First-principles data

According to transition-state theory on optB88-vdW//r²SCAN+rVV10 (no better than guessing on published processes), the initial uptake of tricarbonyl(2,3-dimethylbutadiene)ruthenium after the inhibitor bis(dimethylamino)dimethylsilane (100 Pa; a layer with a one-molecule gap in each cell wherever it stays) on bare Ru(0001) versus amorphous SiO2 with 4.1 OH per nm² (precursor at 10 Pa) (remark: r2SCAN+rVV10 missed its lab check on sticking probabilities; first steps on ideal surfaces, not a film's selectivity; one patch of a glass that a learned potential made; the slab has a lower form; this approach missed its lab check on selectivity; uptake on Ru(0001) may be too high; uptake on SiO2 may be too high) has a log10 of the Ru(0001)/SiO2 uptake rate ratio at 150 °C of 21.2, a log10 of the Ru(0001)/SiO2 uptake rate ratio at 250 °C of 18.6 and a log10 of the Ru(0001)/SiO2 uptake rate ratio at 350 °C of 16.8.